Simulation summary

Within PBE0-D3(BJ)/SMD//B3LYP-D4, aqueous OH⁻ etching of the Si–Si bond in SiF$_{3}$-SiH$_{2}$PH$_{2}$, a cluster model of P-doped Si (3 additional explicit H₂O, etchant at 1 mol L⁻¹, alternative pathway (associative) rather than the lowest found) (remark: this method missed its lab check; rough, as a constrained structure stands in for a saddle) is found to have an overall free-energy barrier ΔG‡ (25 °C, largest climb from the reactants or any earlier minimum) of 67.3 kJ/mol.
Within r²SCAN+rVV10 on rescaled r²SCAN geometries, the V_Al–Cl complex in Ti$_{2}$AlC [P6$_{3}$/mmc] (Cl neighboring 6 Ti and 6 Al, vacancy creation included, reference states: Cl$_{2}$(g) for added Cl, elemental aluminum for removed Al) (remark: not checked against measurements) is found to have a heat of solution without zero-point correction of -0.02 eV and a zero-point-corrected dissolution energy (zero-point term from r²SCAN) of -0.01 eV.
an isolated slab with 8 metal-atom layers built from bulk ferroelectric Pca21 HfO$_{2}$ in the (111) orientation (polar axis [001], F-substituted surfaces, 4 O per 45 Å² on each face exchanged for 2 F apiece) was studied in r²SCAN+rVV10 (remark: not checked against measurements; includes the effect of the field from its faces' net charge), where its E$_{form}$ referenced to monoclinic P21/c bulk and free molecular HF and H$_{2}$O at 0 K equals -99.2 meV per cation.
Within hybrid DFT (HSE06), Mg on Hf's site near the interface of monoclinic HfO2(001) on amorphous SiO2 (depth 1.2 Å into m-HfO$_{2}$ measured from interface 2, 7 O neighbours) (remark: one site in one model; a metastable level; involves a charge at which the stack's own anions bond to each other; this method missed its lab check) is found to have an E(+2/+1) − E$_{v}$, m-HfO$_{2}$ of 1.61 eV, a depth of the (+2/+1) transition level below the m-HfO$_{2}$ conduction-band edge of 4.07 eV, a thermodynamic transition level ε(+2/+1) relative to the valence band maximum of amorphous SiO$_{2}$ of 2.22 eV, a depth of the (+2/+1) defect level below the conduction band edge of amorphous SiO$_{2}$ of 5.25 eV, an E(+1/0) − E$_{v}$, m-HfO$_{2}$ of 1.12 eV and a depth of the (+1/0) transition level below the m-HfO$_{2}$ conduction-band edge of 4.56 eV.
The ($\mathrm{C_{Si}}$ + $\mathrm{Na_{i}}$) complex in α-quartz silica (most stable geometry for each charge state) was studied in DFT (r2SCAN) (remark: not checked against measurements), where its lowest eigenvalue of the elastic dipole tensor in charge state +1, with the Fermi level at the VBM (positive for lattice expansion) equals -8.3 eV, its median eigenvalue of P$_{ij}$ for q = +1 and E$_{F}$ = E$_{v}$ (positive = lattice expansion) equals -6.0 eV and its P$_{max}$(q = +1, E$_{F}$ = E$_{VBM}$), largest eigenvalue of the elastic dipole tensor (positive = expansion) equals 1.7 eV.
$\mathrm{H_{i}}$ in GaP (gallium phosphide) (net magnetization 0 μB (q = +1), 1 μB (q = 0), metastable geometry for q = +1) was studied in DFT (r2SCAN) (remark: one charge is never the lowest (negative U); such energies were too low in their lab check), where its classical (Franck-Condon) emission energy for radiative electron capture at charge +1 equals 0.63 eV, its E$_{opt}$ (vertical), electron photoionization to the conduction band from charge 0 equals 1.33 eV, its E$_{em}$ for hole capture at q = 0 (vertical, if radiative) equals 0.52 eV and its vertical optical transition energy for hole ionization at q = +1 equals 1.22 eV.
An O atom (neighbours Ga at 1.84 Å (which has 4 O), Ga at 1.85 Å (4 O), Ga at 2.13 Å (5 O)) in amorphous Ga2O3 (defect-free, quenched sample 7, 1 eV broadening, energy scale calibrated to ZnO's measured peak) was studied in LAK with a full core hole on r²SCAN geometries (remark: such values missed their lab check; a learned potential made the glass), where its leading-edge position of the O K-edge XAS at σ$_{abs}$ = 0.25 Mb equals 532.54 eV, its O K-edge XAS centroid (528–548 eV) equals 538.78 eV, its O K-edge XAS peak position (1st of 4 peaks) equals 534.3 eV, its O K-edge XAS peak position (peak 2 of 4) equals 538.3 eV, its energy position of peak 3 of 4 in the O K-edge absorption spectrum equals 543.7 eV and its O K-edge XAS peak position (4th of 4 peaks) equals 546.8 eV.
the third intermediate in the aqueous cleavage of the Ge-O bond of Ge(OH)F2-OSiH3 (a cluster model of SiGe's oxide) by H3PO4 (3 further explicit waters, etchant at 1 mol/L, associative path; at this point: adduct) was studied in ωB97M-V/SMD//B3LYP-D4, where its Ge–O(leaving group) Wiberg bond index equals 0.42, its IAO-derived charge of the germanium center equals 1.79 e and its net atomic charge of the leaving O from IAO population analysis equals -0.84 e.
Vacancy-assisted titanium migration in Ni$_{2}$Al$_{3}$ [P$\bar{3}$m1] (substituting for Al, as a complex with a vacant Al site) was studied in DFT (r2SCAN), where its Bader charge on Ti at the saddle point equals 1.39 e, its Ti magnetic moment at the saddle point equals 0 μ_B, its relaxation volume ΔV$_{rel}$ at the transition state equals 0.8 Å³, its shortest Ti–Ni separation in the transition-state geometry equals 2.43 Å and its shortest Ti–Al separation in the transition-state geometry equals 2.79 Å.
K migration by the vacancy mechanism in TaSi2 [P6222] (on Si's site, paired with a vacancy of Si) was studied in PBEsol on r²SCAN geometries (remark: the same calculation in r2SCAN missed its lab check), where its activation energy for diffusion with a frozen-in vacancy concentration equals 0.60 eV.
an added chlorine atom in amorphous Ru$_{70}$Ta$_{30}$ (averaged over supercells, no ZPE correction) was studied in RPBE on rescaled r²SCAN geometries (remark: not checked against measurements; a most stable site has a host atom moved to another place, and a lower one may have been missed; a learned potential made the glass), where its solution energy E$_{sol}$ at the lowest-energy site (per atom, referenced to Cl$_{2}$ gas) equals 1.34 eV.
Within HSE06-D3(BJ)//r²SCAN+rVV10, the etch reaction ZnCl2(s) + 2 pyridine(g) → ZnCl2(py)2(g) (py = pyridine) of bulk crystalline ZnCl$_{2}$ [Pna21] (remark: only r2SCAN+rVV10 has a lab check's verdict) is found to have a net reaction energy per atom removed of -0.47 eV.
Within HSE06 on r²SCAN geometries, a Zn atom (bonded to 3 O and 1 H; to 4 O without the defect; 1.70 Å from the defect) at an O vacancy holding one H (charge -1; as H on metal; the missing O was bonded to 4 Zn; nearest metals Zn at 1.7 Å, Zn at 2.0 Å, Zn at 2.3 Å, Zn at 2.7 Å and Zn at 3.3 Å) in amorphous Ga-Zn-O with Ga:Zn = 1:2 (remark: such values missed their lab check; a learned potential made the glass; it may ionize in a larger cell; metals trap two of the electrons, and in HSE06 such forms are almost never as stable as charge +1; includes a lasting rearrangement of the glass) is found to have a nuclear quadrupole coupling constant C_Q of ⁶⁷Zn of 22.4 MHz.
The ($\mathrm{Ag_{Zn}}$ + $\mathrm{Zn_{i}}$) complex in ZnO (zinc oxide) (most stable geometry for each charge state) was studied in hybrid DFT (HSE06) (remark: not checked against measurements), where its lowest eigenvalue of the elastic dipole tensor in charge state +1, with the Fermi level at the VBM (positive for lattice expansion) equals 16.4 eV, its median eigenvalue of P$_{ij}$ for q = +1 and E$_{F}$ = E$_{v}$ (positive = lattice expansion) equals 17.0 eV and its P$_{max}$(q = +1, E$_{F}$ = E$_{VBM}$), largest eigenvalue of the elastic dipole tensor (positive = expansion) equals 18.3 eV.
A C atom (in a molecule with no bond to the surface; bonded to 3 H and C; one of 2 alike) of intact adsorbed Hf(MeCp)2Me(OMe) on hydroxylated α-Al2O3(0001), with 15.3 bridging OH per nm² (coverage 0.73 per nm²) was studied in HSE06 ΔSCF on r²SCAN+rVV10 geometries (remark: not checked against measurements), where its core-level C 1s binding-energy shift (relative to C bonded to 3 H and C in gaseous Hf(MeCp)2Me(OMe)) equals -1.00 eV.
An O atom (bonded to 2 In and 1 Ga at 1.83 to 2.26 Å) in amorphous In-Ga oxide (In:Ga = 1:2) (defect-free, quenched sample 5) was studied in DFT (r2SCAN) (remark: such values missed their lab check; a learned potential made the glass), where its ¹⁷O C_Q equals 5.37 MHz and its quadrupolar asymmetry parameter η$_{Q}$ equals 0.23.